Relaxed structures from a DFT study of Ar at the coincidence interface of Cu(111) with β-Si3N4(0001)

They can include metastable forms and reference structures, such as a clean host or a free molecule. Learned potentials proposed many of the starting structures, and made any amorphous part.

A periodic cell (ArCu59N32Si24), relaxed in r2SCAN with the first 23 atoms held:
116
Lattice="7.5849 0 0 -3.7924 6.5687 0 0 0 25.8632" pbc="T T T"
N 2.398 0.211 22.353
N 6.218 1.977 22.353
Si 0.215 2.674 22.405
N 0.006 4.386 22.438
N 2.779 4.402 22.353
Si -1.581 5.061 22.405
Si 1.384 5.423 22.405
Si 2.376 1.151 23.797
Si 5.415 1.488 23.797
N 1.024 2.183 23.835
N 3.799 2.197 23.798
Si 3.604 3.951 23.797
N -2.411 4.607 23.835
N 1.406 6.37 23.835
Cu 0.073 2.855 25.473
Cu -1.353 5.094 25.473
Cu 1.299 5.21 25.473
Cu 3.699 0.677 25.832
Cu 5.165 2.87 25.832
Cu 2.532 3.043 25.832
Cu 1.276 0.68 25.851
Cu 6.373 0.77 25.851
Cu 3.747 5.14 25.851
Cu -0.012 4.409 1.66
Cu 5.035 0.021 1.939
Cu 1.246 2.236 1.928
Cu -2.525 4.403 1.936
Cu 2.474 4.44 1.946
Cu -0.013 0.03 1.993
Cu -1.23 2.239 1.956
Cu 3.779 2.222 1.97
Cu -1.279 6.554 1.957
Cu -0.022 1.519 3.999
Cu 2.493 1.508 3.99
Cu 5.035 1.513 3.986
Cu -1.275 3.714 3.961
Cu 1.215 3.709 3.953
Cu 3.757 3.709 3.99
Cu -2.557 5.884 3.991
Cu -0.026 5.87 3.964
Cu 2.489 5.891 3.999
Cu 1.207 0.808 6.035
Cu 3.75 0.801 6.03
Cu 6.273 0.807 6.033
Cu -0.044 2.994 6.041
Cu 2.474 2.993 6.041
Cu 5.011 2.993 6.036
Cu -1.324 5.187 6.016
Cu 1.216 5.175 6.035
Cu 3.744 5.19 6.03
Cu -0.085 4.483 8.039
Cu 2.432 0.118 8.062
Cu 5.018 0.089 8.071
Cu 7.525 0.098 8.085
Cu 1.202 2.295 8.123
Cu 3.722 2.279 8.103
Cu 6.268 2.265 8.107
Cu 2.471 4.464 8.109
Cu 4.969 4.486 8.067
Cu -1.447 3.746 10.043
Cu -0.134 6.06 9.997
Cu 2.533 5.971 10.133
Cu -0.069 1.516 10.19
Cu 4.988 1.536 10.22
Cu 2.484 1.576 10.2
Cu 3.764 3.714 10.179
Cu -2.583 5.941 10.185
Ar 0.868 4.042 10.957
Cu 6.28 0.603 12.241
Cu 1.23 0.877 12.246
Cu 5.233 2.994 12.243
Cu 3.997 5.122 12.235
Cu 3.824 0.604 12.252
Cu 2.719 2.846 12.387
N 0.053 4.343 13.585
N 2.461 0.113 13.671
N 6.266 2.012 13.671
Si 0.312 2.603 13.666
N 2.767 4.401 13.656
Si -1.58 4.968 13.652
Si 1.398 5.476 13.653
N 3.81 2.176 14.998
Si 2.446 1.106 15.093
Si 5.412 1.516 15.09
Si 3.601 3.901 15.09
N -2.392 4.567 15.145
N 1.427 6.367 15.146
N 1.057 2.134 15.161
N 0.029 4.363 16.55
N 2.426 0.196 16.573
N 6.219 1.96 16.566
Si 0.222 2.648 16.581
N 2.808 4.38 16.561
Si -1.556 5.045 16.579
Si 1.409 5.399 16.576
Si 2.427 1.149 18.016
Si 5.394 1.499 18.012
N 1.023 2.16 18.033
N 3.809 2.182 17.997
Si 3.611 3.897 18.014
N -2.394 4.602 18.029
N 1.428 6.347 18.025
N 2.402 0.211 19.471
N 6.218 1.958 19.466
Si 0.214 2.662 19.48
N 0.015 4.376 19.481
N 2.8 4.391 19.464
Si -1.569 5.059 19.483
Si 1.398 5.407 19.48
Si 2.413 1.166 20.913
Si 5.386 1.502 20.912
N 1.015 2.18 20.932
N 3.802 2.192 20.934
Si 3.607 3.908 20.915
N -2.4 4.61 20.931
N 1.414 6.353 20.927

A periodic cell (ArCu59N32Si24), relaxed in r2SCAN with the first 23 atoms held:
116
Lattice="7.5849 0 0 -3.7924 6.5687 0 0 0 25.8632" pbc="T T T"
N 2.398 0.211 22.353
N 6.218 1.977 22.353
Si 0.215 2.674 22.405
N 0.006 4.386 22.438
N 2.779 4.402 22.353
Si -1.581 5.061 22.405
Si 1.384 5.423 22.405
Si 2.376 1.151 23.797
Si 5.415 1.488 23.797
N 1.024 2.183 23.835
N 3.799 2.197 23.798
Si 3.604 3.951 23.797
N -2.411 4.607 23.835
N 1.406 6.37 23.835
Cu 0.073 2.855 25.473
Cu -1.353 5.094 25.473
Cu 1.299 5.21 25.473
Cu 3.699 0.677 25.832
Cu 5.165 2.87 25.832
Cu 2.532 3.043 25.832
Cu 1.276 0.68 25.851
Cu 6.373 0.77 25.851
Cu 3.747 5.14 25.851
Cu 0.031 4.376 1.659
Cu -1.187 2.206 1.942
Cu 1.293 2.198 1.932
Cu -2.485 4.374 1.925
Cu -1.241 6.515 1.945
Cu 1.284 6.552 1.924
Cu 3.825 2.186 1.964
Cu 2.523 4.403 1.952
Cu -3.765 6.567 1.989
Cu 1.296 3.645 3.943
Cu -1.198 3.651 3.934
Cu 0.054 5.808 3.937
Cu 2.573 1.441 3.979
Cu 5.118 1.446 3.976
Cu 0.055 1.454 3.99
Cu 3.837 3.645 3.979
Cu -2.478 5.822 3.986
Cu 2.568 5.832 3.991
Cu 1.327 0.706 6.03
Cu 3.866 0.707 6.01
Cu 6.399 0.708 6.031
Cu 0.069 2.9 6.008
Cu 2.588 2.903 6.019
Cu 5.129 2.901 6.008
Cu -1.187 5.085 5.989
Cu 1.333 5.088 6.007
Cu 3.862 5.099 6.024
Cu -2.431 4.374 8.025
Cu 0.084 4.351 8.014
Cu -1.189 6.519 8.04
Cu -1.184 2.143 8.075
Cu 1.331 2.143 8.059
Cu 3.874 2.169 8.062
Cu 2.63 4.378 8.067
Cu -3.702 6.54 8.131
Cu 1.37 6.554 8.054
Cu 2.604 1.347 10.027
Cu -1.132 3.628 10.036
Cu 1.353 3.626 9.984
Cu 3.962 3.678 10.05
Cu 0.127 5.77 10.023
Cu 5.102 1.433 10.161
Cu 0.053 1.453 10.204
Cu -2.388 5.795 10.244
Cu 2.606 5.823 10.2
Cu 5.391 3.148 12.123
Cu 3.837 0.231 12.154
Cu 6.236 0.657 12.242
Cu 3.967 5.144 12.25
Cu 1.093 0.786 12.272
Ar 2.683 2.729 12.292
N 0.04 4.306 13.526
N 2.418 0.131 13.639
N 6.061 2.051 13.68
Si 0.103 2.546 13.666
Si -1.608 4.975 13.664
Si 1.336 5.511 13.712
N 2.855 4.809 13.803
N 3.679 2.28 15.035
Si 2.382 1.135 15.081
Si 5.25 1.58 15.128
N 0.949 2.119 15.111
Si 3.565 4.027 15.118
N -2.374 4.554 15.166
N 1.214 6.438 15.191
N 2.361 0.223 16.567
N 6.15 1.984 16.569
Si 0.16 2.659 16.567
N -0.001 4.377 16.561
N 2.775 4.471 16.596
Si -1.58 5.068 16.593
Si 1.348 5.449 16.601
Si 2.386 1.172 18.011
Si 5.346 1.531 18.03
N 0.977 2.174 18.016
N 3.762 2.216 18.008
Si 3.577 3.934 18.024
N -2.418 4.617 18.04
N 1.368 6.382 18.055
N 2.376 0.227 19.466
N 6.193 1.977 19.473
Si 0.19 2.677 19.478
N -0.005 4.39 19.489
N 2.778 4.416 19.479
Si -1.589 5.074 19.485
Si 1.373 5.425 19.493
Si 2.402 1.173 20.912
Si 5.372 1.512 20.919
N 1.004 2.186 20.925
N 3.79 2.2 20.938
Si 3.599 3.916 20.915
N -2.409 4.617 20.935
N 1.399 6.364 20.94

A periodic cell (ArCu60N32Si24), relaxed in r2SCAN with the first 23 atoms held:
117
Lattice="7.5849 0 0 -3.7924 6.5687 0 0 0 25.8632" pbc="T T T"
N 2.398 0.211 22.353
N 6.218 1.977 22.353
Si 0.215 2.674 22.405
N 0.006 4.386 22.438
N 2.779 4.402 22.353
Si -1.581 5.061 22.405
Si 1.384 5.423 22.405
Si 2.376 1.151 23.797
Si 5.415 1.488 23.797
N 1.024 2.183 23.835
N 3.799 2.197 23.798
Si 3.604 3.951 23.797
N -2.411 4.607 23.835
N 1.406 6.37 23.835
Cu 0.073 2.855 25.473
Cu -1.353 5.094 25.473
Cu 1.299 5.21 25.473
Cu 3.699 0.677 25.832
Cu 5.165 2.87 25.832
Cu 2.532 3.043 25.832
Cu 1.276 0.68 25.851
Cu 6.373 0.77 25.851
Cu 3.747 5.14 25.851
Cu -0.025 4.37 1.65
Cu -1.245 2.199 1.937
Cu 1.234 2.198 1.905
Cu 2.461 4.404 1.927
Cu 5.043 4.364 1.917
Cu -1.296 6.505 1.925
Cu 1.231 6.55 1.911
Cu 3.766 2.18 1.951
Cu 3.771 6.562 1.975
Cu 2.464 1.43 3.947
Cu -1.307 3.641 3.915
Cu 1.188 3.636 3.904
Cu -0.055 5.799 3.907
Cu -0.05 1.444 3.959
Cu 5.01 1.439 3.953
Cu 3.729 3.638 3.952
Cu -2.585 5.81 3.961
Cu 2.464 5.82 3.953
Cu 1.174 5.073 5.941
Cu 1.164 0.691 5.988
Cu 3.709 0.697 5.971
Cu 6.248 0.684 5.983
Cu -0.083 2.883 5.953
Cu 2.44 2.885 5.977
Cu 4.977 2.892 5.973
Cu -1.355 5.08 5.954
Cu 3.696 5.091 5.989
Cu -0.122 4.333 7.921
Cu 1.15 2.121 8.004
Cu 3.697 2.15 8.026
Cu 6.232 2.099 7.984
Cu 2.393 4.36 8
Cu 4.918 4.374 7.979
Cu -1.406 6.545 7.998
Cu 1.173 6.502 7.974
Cu 3.673 6.514 8.135
Cu -1.455 3.551 9.849
Cu 1.071 3.595 9.935
Cu -0.139 5.782 9.901
Cu 4.972 1.319 9.992
Cu 3.604 3.672 9.982
Cu 2.43 1.444 10.093
Cu -0.093 1.414 10.192
Cu -2.588 5.797 10.201
Cu 2.362 5.753 10.297
Cu -0.409 4.32 11.754
Cu 3.844 0.222 12.085
Cu 1.958 3.261 12.103
Cu 1.253 0.899 12.229
Cu 6.302 0.604 12.274
Ar 4.481 2.673 12.326
Cu 3.961 5.219 12.272
N 2.51 0.303 13.679
N -0.041 4.412 13.691
N 2.722 4.453 13.665
Si -1.663 5.206 13.699
Si 1.377 5.538 13.709
N 6.482 1.792 13.802
Si 0.33 2.649 13.762
Si 2.54 1.225 15.141
Si 5.493 1.523 15.146
N 3.913 2.258 15.078
Si 3.581 3.953 15.107
N -2.434 4.69 15.149
N 1.179 2.285 15.225
N 1.367 6.398 15.205
N 2.447 0.254 16.587
N 6.281 1.971 16.619
Si 0.263 2.698 16.627
N 0.013 4.402 16.58
N 2.802 4.429 16.589
Si -1.562 5.107 16.592
Si 1.394 5.432 16.617
Si 2.453 1.185 18.041
Si 5.415 1.529 18.041
N 3.833 2.219 18.025
Si 3.616 3.931 18.026
N -2.394 4.645 18.034
N 1.058 2.205 18.072
N 1.423 6.379 18.059
N 2.414 0.23 19.482
N 6.234 1.976 19.492
Si 0.226 2.684 19.505
N 0.018 4.395 19.497
N 2.803 4.414 19.477
Si -1.564 5.08 19.489
Si 1.401 5.425 19.497
Si 2.421 1.176 20.924
Si 5.386 1.512 20.921
N 1.026 2.191 20.947
N 3.806 2.203 20.943
Si 3.611 3.917 20.918
N -2.398 4.62 20.931
N 1.413 6.365 20.942

A periodic cell (Cu60N32Si24), relaxed in r2SCAN with the first 23 atoms held:
116
Lattice="7.5849 0 0 -3.7924 6.5687 0 0 0 25.8632" pbc="T T T"
N 2.398 0.211 22.353
N 6.218 1.977 22.353
Si 0.215 2.674 22.405
N 0.006 4.386 22.438
N 2.779 4.402 22.353
Si -1.581 5.061 22.405
Si 1.384 5.423 22.405
Si 2.376 1.151 23.797
Si 5.415 1.488 23.797
N 1.024 2.183 23.835
N 3.799 2.197 23.798
Si 3.604 3.951 23.797
N -2.411 4.607 23.835
N 1.406 6.37 23.835
Cu 0.073 2.855 25.473
Cu -1.353 5.094 25.473
Cu 1.299 5.21 25.473
Cu 3.699 0.677 25.832
Cu 5.165 2.87 25.832
Cu 2.532 3.043 25.832
Cu 1.276 0.68 25.851
Cu 6.373 0.77 25.851
Cu 3.747 5.14 25.851
Cu -0.004 4.364 1.664
Cu 1.259 2.19 1.932
Cu 2.485 4.393 1.946
Cu 5.063 4.361 1.935
Cu -1.274 6.504 1.949
Cu 1.25 6.542 1.925
Cu -1.225 2.194 1.951
Cu 3.787 2.174 1.97
Cu 3.791 6.557 1.993
Cu -1.264 3.632 3.947
Cu -0.012 5.787 3.949
Cu -0.007 1.436 3.994
Cu 2.506 1.42 3.995
Cu 5.05 1.423 3.977
Cu 1.234 3.625 3.953
Cu 3.768 3.626 3.986
Cu -2.542 5.801 4.002
Cu 2.501 5.802 3.98
Cu 3.772 0.678 6.03
Cu 6.302 0.654 6.004
Cu -0.02 2.874 6.015
Cu 5.031 2.872 6.001
Cu -1.287 5.064 6.019
Cu 1.238 5.054 6.024
Cu 3.747 5.068 6.032
Cu 1.228 0.683 6.051
Cu 2.499 2.873 6.052
Cu 6.289 2.043 7.984
Cu -0.03 4.32 8.036
Cu 4.977 4.339 8.009
Cu 1.223 2.126 8.107
Cu 3.772 2.129 8.101
Cu 2.477 4.322 8.142
Cu -1.314 6.53 8.087
Cu 1.25 6.493 8.064
Cu 3.76 6.485 8.145
Cu -1.393 3.436 9.826
Cu -0.013 5.791 10.042
Cu -0.037 1.367 10.187
Cu 2.497 1.443 10.197
Cu 4.997 1.351 10.16
Cu 1.121 3.59 10.175
Cu 3.741 3.573 10.169
Cu -2.499 5.737 10.202
Cu 2.489 5.744 10.292
Cu -0.927 4.404 11.762
Cu 3.795 0.534 12.196
Cu 6.235 0.675 12.236
Cu 1.2 0.854 12.245
Cu 2.368 3.015 12.216
Cu 4.071 4.999 12.231
N 0.014 4.414 13.548
N 2.769 4.416 13.621
Si 1.423 5.53 13.614
N 2.462 0.254 13.701
N 6.35 1.956 13.687
Si 0.307 2.649 13.671
Si -1.63 5.146 13.745
N 3.863 2.232 15.021
Si 2.481 1.215 15.126
Si 5.454 1.538 15.071
Si 3.593 3.93 15.08
N 1.418 6.386 15.131
N 1.107 2.256 15.169
N -2.417 4.645 15.169
N 0.015 4.411 16.544
N 2.426 0.255 16.579
N 6.242 1.979 16.567
Si 0.229 2.698 16.586
N 2.803 4.414 16.557
Si -1.561 5.106 16.6
Si 1.406 5.434 16.567
Si 2.432 1.191 18.029
Si 5.403 1.527 18.008
N 1.032 2.205 18.04
N 3.818 2.217 18.005
Si 3.609 3.929 18.009
N -2.4 4.642 18.033
N 1.426 6.374 18.023
N 2.403 0.235 19.473
N 6.221 1.975 19.469
Si 0.214 2.686 19.486
N 0.012 4.399 19.482
N 2.798 4.413 19.463
Si -1.571 5.083 19.488
Si 1.397 5.429 19.476
Si 2.415 1.178 20.92
Si 5.386 1.512 20.911
N 1.017 2.193 20.934
N 3.803 2.204 20.936
Si 3.606 3.919 20.911
N -2.401 4.622 20.929
N 1.413 6.363 20.93

A periodic cell (ArCu60N32Si24), relaxed in r2SCAN with the first 23 atoms held:
117
Lattice="7.5849 0 0 -3.7924 6.5687 0 0 0 25.8632" pbc="T T T"
N 2.398 0.211 22.353
N 6.218 1.977 22.353
Si 0.215 2.674 22.405
N 0.006 4.386 22.438
N 2.779 4.402 22.353
Si -1.581 5.061 22.405
Si 1.384 5.423 22.405
Si 2.376 1.151 23.797
Si 5.415 1.488 23.797
N 1.024 2.183 23.835
N 3.799 2.197 23.798
Si 3.604 3.951 23.797
N -2.411 4.607 23.835
N 1.406 6.37 23.835
Cu 0.073 2.855 25.473
Cu -1.353 5.094 25.473
Cu 1.299 5.21 25.473
Cu 3.699 0.677 25.832
Cu 5.165 2.87 25.832
Cu 2.532 3.043 25.832
Cu 1.276 0.68 25.851
Cu 6.373 0.77 25.851
Cu 3.747 5.14 25.851
Cu 0.022 4.324 1.645
Cu 3.814 2.132 1.94
Cu -1.195 2.159 1.921
Cu 1.287 2.152 1.91
Cu 5.087 4.324 1.909
Cu 2.512 4.354 1.933
Cu -1.252 6.453 1.911
Cu 1.276 6.496 1.889
Cu 3.811 6.52 1.969
Cu 2.556 1.339 3.933
Cu 5.099 1.344 3.922
Cu 0.037 1.363 3.943
Cu 1.281 3.549 3.911
Cu 3.817 3.546 3.933
Cu -1.218 3.552 3.897
Cu -2.498 5.726 3.945
Cu 0.037 5.702 3.884
Cu 2.547 5.729 3.941
Cu 3.839 0.56 5.939
Cu 6.369 0.554 5.94
Cu 0.045 2.761 5.947
Cu 5.099 2.755 5.933
Cu -1.219 4.945 5.925
Cu 1.298 0.575 5.958
Cu 2.568 2.761 5.966
Cu 1.31 4.942 5.96
Cu 3.827 4.948 5.957
Cu 6.373 1.931 7.934
Cu 0.032 4.177 7.935
Cu 5.096 4.162 7.938
Cu -1.231 6.356 7.941
Cu 1.311 1.97 7.989
Cu 3.853 1.974 7.99
Cu 2.604 4.181 8.027
Cu 3.84 6.348 7.997
Cu 1.338 6.363 7.974
Cu -1.218 3.291 9.867
Cu 1.264 3.456 9.907
Cu 0.089 5.622 9.917
Cu 2.604 1.186 9.981
Cu -2.485 5.53 9.984
Cu 0.054 1.181 10.053
Cu 5.105 1.194 10.055
Cu 3.859 3.367 10.078
Cu 2.591 5.581 10.133
Cu -1.03 4.63 11.716
Cu 1.37 0.261 11.953
Cu 3.905 0.386 12.084
Cu 6.38 0.473 12.131
Cu 5.205 2.634 12.068
Cu 3.997 4.798 12.205
Ar 1.734 2.749 12.349
N -0.036 4.537 13.604
N 2.402 0.337 13.7
N 6.265 2.018 13.7
Si 1.401 5.658 13.682
N 2.817 4.731 13.76
Si -1.698 5.242 13.765
Si 0.035 2.906 14.018
N 3.788 2.346 15.037
Si 2.439 1.275 15.122
Si 5.354 1.618 15.133
Si 3.566 4.068 15.117
N 1.044 2.328 15.224
N -2.404 4.679 15.208
N 1.298 6.495 15.212
N 2.379 0.321 16.584
N 6.207 2.04 16.604
N -0.005 4.462 16.587
N 2.778 4.501 16.604
Si -1.582 5.168 16.627
Si 1.376 5.507 16.611
Si 0.195 2.753 16.683
Si 2.419 1.229 18.049
Si 5.372 1.574 18.048
N 3.793 2.267 18.019
Si 3.59 3.982 18.032
N 1.016 2.237 18.084
N -2.414 4.683 18.051
N 1.39 6.427 18.068
N 2.397 0.259 19.477
N 6.208 2.009 19.493
Si 0.199 2.714 19.526
N 0.001 4.423 19.498
N 2.784 4.445 19.484
Si -1.581 5.109 19.502
Si 1.382 5.456 19.501
Si 2.414 1.187 20.932
Si 5.374 1.526 20.929
N 1.018 2.201 20.943
N 3.795 2.217 20.937
Si 3.601 3.932 20.919
N -2.408 4.634 20.932
N 1.401 6.38 20.947

A periodic cell (Cu60N32Si24), relaxed in r2SCAN with the first 23 atoms held:
116
Lattice="7.5849 0 0 -3.7924 6.5687 0 0 0 25.8632" pbc="T T T"
N 2.398 0.211 22.353
N 6.218 1.977 22.353
Si 0.215 2.674 22.405
N 0.006 4.386 22.438
N 2.779 4.402 22.353
Si -1.581 5.061 22.405
Si 1.384 5.423 22.405
Si 2.376 1.151 23.797
Si 5.415 1.488 23.797
N 1.024 2.183 23.835
N 3.799 2.197 23.798
Si 3.604 3.951 23.797
N -2.411 4.607 23.835
N 1.406 6.37 23.835
Cu 0.073 2.855 25.473
Cu -1.353 5.094 25.473
Cu 1.299 5.21 25.473
Cu 3.699 0.677 25.832
Cu 5.165 2.87 25.832
Cu 2.532 3.043 25.832
Cu 1.276 0.68 25.851
Cu 6.373 0.77 25.851
Cu 3.747 5.14 25.851
Cu 0.005 4.37 1.665
Cu -1.214 2.199 1.948
Cu 1.269 2.193 1.931
Cu -2.512 4.365 1.936
Cu 2.495 4.396 1.948
Cu -1.266 6.508 1.949
Cu 1.259 6.546 1.925
Cu 3.796 2.18 1.97
Cu -3.787 6.56 1.994
Cu -1.246 3.638 3.948
Cu 0.005 5.794 3.948
Cu 0.011 1.445 3.989
Cu 2.523 1.429 3.992
Cu 5.068 1.433 3.975
Cu 1.252 3.632 3.951
Cu 3.786 3.634 3.99
Cu -2.526 5.809 4.004
Cu 2.518 5.811 3.985
Cu 1.253 0.697 6.049
Cu 3.797 0.691 6.018
Cu 6.334 0.676 6
Cu 0.01 2.883 6.018
Cu 5.058 2.884 6.009
Cu -1.26 5.071 6.015
Cu 1.264 5.061 6.025
Cu 3.775 5.08 6.043
Cu 2.524 2.885 6.051
Cu 6.329 2.076 8.008
Cu -0.002 4.317 8.043
Cu 5.02 4.354 8.028
Cu 1.301 6.523 8.029
Cu 1.26 2.142 8.118
Cu 3.805 2.143 8.092
Cu 2.516 4.33 8.149
Cu -1.286 6.535 8.057
Cu 3.8 6.509 8.148
Cu -1.359 3.471 9.893
Cu 0.053 5.83 9.954
Cu 0.008 1.404 10.21
Cu 2.544 1.431 10.155
Cu 5.037 1.373 10.159
Cu 1.206 3.592 10.203
Cu 3.77 3.58 10.19
Cu -2.451 5.765 10.243
Cu 2.54 5.772 10.233
Cu -0.649 4.537 11.725
Cu 3.815 0.486 12.163
Cu 1.249 0.981 12.23
Cu 5.115 2.864 12.18
Cu 3.97 5.048 12.242
Cu 6.292 0.601 12.252
Si 0.235 2.596 13.632
N 0.038 4.383 13.572
N 2.436 0.223 13.659
N 6.193 2.034 13.675
N 2.808 4.509 13.683
Si -1.63 5.092 13.722
Si 1.439 5.501 13.657
N 3.788 2.239 15.037
Si 2.429 1.19 15.096
Si 5.365 1.55 15.107
N 1.02 2.191 15.131
Si 3.579 3.955 15.088
N -2.401 4.612 15.17
N 1.364 6.404 15.151
N 0.01 4.402 16.547
N 2.399 0.246 16.565
N 6.203 1.986 16.57
Si 0.199 2.686 16.572
N 2.791 4.424 16.57
Si -1.567 5.094 16.597
Si 1.391 5.436 16.579
Si 2.413 1.183 18.017
Si 5.381 1.527 18.019
N 1.009 2.194 18.023
N 3.797 2.214 18.009
Si 3.597 3.928 18.014
N -2.406 4.633 18.034
N 1.408 6.376 18.034
N 2.392 0.233 19.466
N 6.211 1.976 19.471
Si 0.206 2.682 19.48
N 0.006 4.396 19.483
N 2.791 4.413 19.468
Si -1.578 5.08 19.486
Si 1.389 5.426 19.482
Si 2.41 1.175 20.915
Si 5.381 1.512 20.915
N 1.012 2.19 20.929
N 3.798 2.202 20.937
Si 3.603 3.917 20.912
N -2.404 4.62 20.931
N 1.408 6.363 20.933

A periodic cell (ArCu59N32Si24), relaxed in r2SCAN with the first 23 atoms held:
116
Lattice="7.5849 0 0 -3.7924 6.5687 0 0 0 25.8632" pbc="T T T"
N 2.398 0.211 22.353
N 6.218 1.977 22.353
Si 0.215 2.674 22.405
N 0.006 4.386 22.438
N 2.779 4.402 22.353
Si -1.581 5.061 22.405
Si 1.384 5.423 22.405
Si 2.376 1.151 23.797
Si 5.415 1.488 23.797
N 1.024 2.183 23.835
N 3.799 2.197 23.798
Si 3.604 3.951 23.797
N -2.411 4.607 23.835
N 1.406 6.37 23.835
Cu 0.073 2.855 25.473
Cu -1.353 5.094 25.473
Cu 1.299 5.21 25.473
Cu 3.699 0.677 25.832
Cu 5.165 2.87 25.832
Cu 2.532 3.043 25.832
Cu 1.276 0.68 25.851
Cu 6.373 0.77 25.851
Cu 3.747 5.14 25.851
Cu -0.016 4.398 1.651
Cu 5.033 0.009 1.927
Cu -1.234 2.228 1.948
Cu 1.241 2.223 1.916
Cu -2.529 4.393 1.923
Cu 2.469 4.431 1.937
Cu -1.284 6.535 1.943
Cu 7.572 0.017 1.986
Cu 3.777 2.209 1.958
Cu -1.29 3.695 3.943
Cu 1.196 3.692 3.921
Cu -0.037 5.844 3.937
Cu -0.036 1.5 3.981
Cu 2.481 1.48 3.955
Cu 5.029 1.491 3.967
Cu 3.747 3.692 3.962
Cu -2.563 5.858 3.986
Cu 2.479 5.872 3.985
Cu 1.2 0.774 6
Cu 3.736 0.761 5.977
Cu 6.266 0.776 6.02
Cu -0.067 2.97 6.012
Cu 2.453 2.961 5.962
Cu 5.001 2.97 5.999
Cu -1.325 5.149 6.019
Cu 1.195 5.144 6.008
Cu 3.733 5.158 6.019
Cu 2.436 0.069 8.036
Cu 4.98 0.056 8.023
Cu 1.172 2.248 8.029
Cu 3.694 2.239 7.991
Cu 2.452 4.389 8.017
Cu 7.53 0.079 8.057
Cu 6.232 2.249 8.077
Cu -0.098 4.432 8.061
Cu 4.963 4.437 8.072
Cu 2.499 5.825 9.941
Cu 4.906 1.531 10.043
Cu -0.117 5.918 10.023
Cu 2.375 1.564 10.071
Cu -1.369 3.74 10.124
Cu 1.136 3.735 10.072
Cu 3.703 3.653 10.133
Cu -2.6 5.922 10.149
Cu -0.124 1.558 10.16
Cu 3.471 0.911 12.079
Cu 1.096 0.893 12.187
Cu 5.178 2.801 12.161
Cu 2.316 3.06 12.159
Cu 4.125 4.902 12.171
Ar 1.918 6.487 12.293
N -0.039 4.347 13.477
N 2.435 0.186 13.645
Si 0.172 2.561 13.597
Si -1.661 5.051 13.606
N 6.141 2.103 13.721
N 2.737 4.296 13.718
Si 1.323 5.11 14.046
Si 2.396 1.138 15.082
Si 5.38 1.524 15.106
N 0.994 2.156 15.11
N 3.785 2.158 15.099
Si 3.618 3.865 15.131
N -2.416 4.614 15.136
N 1.397 6.34 15.189
N 0.021 4.374 16.524
N 2.388 0.214 16.566
N 6.204 1.94 16.583
Si 0.196 2.642 16.562
N 2.804 4.388 16.594
Si -1.578 5.068 16.569
Si 1.407 5.402 16.66
Si 2.412 1.158 18.014
Si 5.383 1.512 18.035
N 1.012 2.175 18.019
N 3.799 2.186 18.026
Si 3.612 3.897 18.038
N -2.39 4.598 18.028
N 1.412 6.359 18.069
N 2.389 0.216 19.467
N 6.217 1.965 19.476
Si 0.212 2.666 19.479
N 0.013 4.38 19.478
N 2.8 4.4 19.479
Si -1.572 5.064 19.483
Si 1.395 5.407 19.51
Si 2.411 1.167 20.915
Si 5.383 1.508 20.921
N 1.015 2.184 20.928
N 3.8 2.192 20.937
Si 3.61 3.907 20.925
N -2.398 4.609 20.929
N 1.409 6.359 20.939
